Task: estimate the DFT-PBEsol result for V6NbMo (Amm2).
Answer: average volume per atom 14 A^3/atom

Q: What does DFT-PBEsol give for BeSiAs2 (Pna2_1)?
A: The hole effective mass (harmonic mean over directions) is 0.278 m_0, the modulus of rigidity (Hill average) is 57.92 GPa, the Young's modulus (Voigt–Reuss–Hill average) is 140.6 GPa, the isotropic Poisson ratio (VRH) is 0.213 and the speed of sound (longitudinal, polycrystalline) is 6.192 km s⁻¹.

Task: estimate the DFT-HSE06 result for Mo3Ag (Immm).
Answer: enthalpy of formation 0.5 eV/atom

Task: estimate the DFT-PBEsol result for Zn3Ge (Pm-3m) (remark: without LO-TO splitting).
Answer: highest phonon wavenumber at q = 0 (without LO–TO splitting) 163 1/cm